Calculated properties

At the HSE06 ΔSCF on r²SCAN geometries level, Si on Ga's site next to Si on Ga's site in InGaZnO4 (P2/m) (Ga and Zn ordered in rows, charge +2, atom: O with 1 Si at 1.66 Å, 1 Ga at 2.01 Å and 1 Zn at 2.12 Å, 1.7 Å from the defect) (remark: such values missed their lab check) shows an O 1s BE shift referenced to the same crystallographic site in the pristine host of 1.40 eV and an O 1s BE shift referenced to the mean over O sites in the pristine host of 1.67 eV.